Calculated properties

gas-phase reaction of (η5-C5H5)In with PH$_3$ to form In(PH$_2$) and C5H6 / transition-state theory with Eckart tunneling on PW6B95-D3(BJ)//ωB97X-D3(BJ) (remark: the same calculation in ωB97M-V missed its lab check on rates) / log10 k$_{HPL}$ at 100 °C (k in cm³/molecule/s): -31.0 / log10 k$_{HPL}$ at 200 °C (k in cm³/molecule/s): -27.2 / log10 k$_{HPL}$ at 300 °C (k in cm³/molecule/s): -24.7 / log10 k$_{HPL}$ at 400 °C (k in cm³/molecule/s): -22.9
metathesis reaction TaH$_3$I$_2$ + SiH$_4$ → TaH$_4$I + SiH$_3$I in the gas phase / transition-state theory with Eckart tunneling on CCSD(T)//ωB97X-D3(BJ) (remark: not checked against measurements; its basis overbinds saddles with such heavy atoms, so the barrier is probably too low) / log10 k$_{HPL}$ at 100 °C (k in cm³/molecule/s): -27.4 / log10 k$_{HPL}$ at 200 °C (k in cm³/molecule/s): -23.4 / log10 k$_{HPL}$ at 300 °C (k in cm³/molecule/s): -20.7 / log10 k$_{HPL}$ at 400 °C (k in cm³/molecule/s): -19.2
ligand-exchange reaction (COD)Pt(CH$_3$)$_2$ + BCl$_3$ → (COD)Pt(CH$_3$)Cl + BCl$_2$CH$_3$ in the gas phase, cod: 1,5-cyclooctadiene / transition-state theory with Eckart tunneling on ωB97M-V//ωB97X-D3(BJ) (remark: not checked against measurements; a far lower saddle may exist) / log10 k$_{HPL}$ at 100 °C (k in cm³/molecule/s): -18.3 / log10 k$_{HPL}$ at 200 °C (k in cm³/molecule/s): -17.8 / log10 k$_{HPL}$ at 300 °C (k in cm³/molecule/s): -17.5 / log10 k$_{HPL}$ at 400 °C (k in cm³/molecule/s): -17.2
the gas-phase protolysis MoHCp(CO)3 + CH3OH → MoH(CH3O)(CO)3 + CpH / transition-state theory with Eckart tunneling on PW6B95-D3(BJ)//ωB97X-D3(BJ) (ωB97X-V for some structures) (remark: the same calculation in ωB97M-V missed its lab check on rates) / log10 k$_{HPL}$ at 100 °C (k in cm³/molecule/s): -35.9 / log10 k$_{HPL}$ at 200 °C (k in cm³/molecule/s): -31.3 / log10 k$_{HPL}$ at 300 °C (k in cm³/molecule/s): -28.3 / log10 k$_{HPL}$ at 400 °C (k in cm³/molecule/s): -26.1